La2CuS4 [P2_1/c] / DD-RSH-CAM with spin-orbit coupling / calculated DD-RSH-CAM direct–fundamental gap difference Eg,dir − Eg: 0.00 eV
NbS3-I / DD-RSH-CAM with spin-orbit coupling / calculated DD-RSH-CAM direct–fundamental gap difference Eg,dir − Eg: 0.32 eV
orthorhombic perovskite PrInO3 / DD-RSH-CAM (remark: 4f levels left out) / calculated DD-RSH-CAM direct–fundamental gap difference Eg,dir − Eg: 0.00 eV
RbAlS3 [Cc] / DD-RSH-CAM with spin-orbit coupling / calculated DD-RSH-CAM direct–fundamental gap difference Eg,dir − Eg: 0.10 eV
AgAlTeSe [I2_12_12_1] / DD-RSH-CAM with spin-orbit coupling / calculated DD-RSH-CAM direct–fundamental gap difference Eg,dir − Eg: 0.00 eV
Sr2SiS4 [P2_1] / DD-RSH-CAM with spin-orbit coupling / calculated DD-RSH-CAM direct–fundamental gap difference Eg,dir − Eg: 0.18 eV
SrAl2S4 [Fddd] / DD-RSH-CAM with spin-orbit coupling / calculated DD-RSH-CAM direct–fundamental gap difference Eg,dir − Eg: 0.02 eV
Ga2Te5 [I4/m] / DD-RSH-CAM with spin-orbit coupling / calculated DD-RSH-CAM direct–fundamental gap difference Eg,dir − Eg: 0.04 eV
ordered Cd0.8Zn0.2S [R3m] / DD-RSH-CAM with spin-orbit coupling / calculated DD-RSH-CAM direct–fundamental gap difference Eg,dir − Eg: 0.00 eV
Ga2SiS [I-42d] / DD-RSH-CAM with spin-orbit coupling / calculated DD-RSH-CAM direct–fundamental gap difference Eg,dir − Eg: 0.19 eV
BiIn2GaS6 [P2_1/m] / DD-RSH-CAM with spin-orbit coupling / calculated DD-RSH-CAM direct–fundamental gap difference Eg,dir − Eg: 0.06 eV
Mg3TeSe2 [Cc] / DD-RSH-CAM with spin-orbit coupling / calculated DD-RSH-CAM direct–fundamental gap difference Eg,dir − Eg: 0.00 eV
ZnHfN2 [P3m1] / DD-RSH-CAM with spin-orbit coupling / calculated DD-RSH-CAM direct–fundamental gap difference Eg,dir − Eg: 0.22 eV
MgCdZn2S4 [I-42m] / DD-RSH-CAM with spin-orbit coupling / calculated DD-RSH-CAM direct–fundamental gap difference Eg,dir − Eg: 0.00 eV
Ag2CdSnSeS3 [Cm] / DD-RSH-CAM with spin-orbit coupling / calculated DD-RSH-CAM direct–fundamental gap difference Eg,dir − Eg: 0.00 eV
Ca6SnO8 [Fm-3m] / DD-RSH-CAM with spin-orbit coupling / calculated DD-RSH-CAM direct–fundamental gap difference Eg,dir − Eg: 0.11 eV
ordered Mg0.4Cd0.6Se [I-4m2] / DD-RSH-CAM with spin-orbit coupling / calculated DD-RSH-CAM direct–fundamental gap difference Eg,dir − Eg: 0.00 eV
wurtzite-stannite Cu2CdGeS4 / DD-RSH-CAM with spin-orbit coupling / calculated DD-RSH-CAM direct–fundamental gap difference Eg,dir − Eg: 0.00 eV
CdSbO3 [R3] / DD-RSH-CAM with spin-orbit coupling / calculated DD-RSH-CAM direct–fundamental gap difference Eg,dir − Eg: 0.78 eV
Lu2ZrO5 [Cmcm] / DD-RSH-CAM with spin-orbit coupling / calculated DD-RSH-CAM direct–fundamental gap difference Eg,dir − Eg: 0.14 eV
As2Te2S [R-3m] / DD-RSH-CAM with spin-orbit coupling / calculated DD-RSH-CAM direct–fundamental gap difference Eg,dir − Eg: 0.00 eV
Mg2ZrO4 [Imma] / DD-RSH-CAM with spin-orbit coupling / calculated DD-RSH-CAM direct–fundamental gap difference Eg,dir − Eg: 0.00 eV
β-NaFeO2-type MgSiN2 / DD-RSH-CAM / calculated DD-RSH-CAM direct–fundamental gap difference Eg,dir − Eg: 0.47 eV
C4O2S4 [P2_1/c] / DD-RSH-CAM / calculated DD-RSH-CAM direct–fundamental gap difference Eg,dir − Eg: 0.02 eV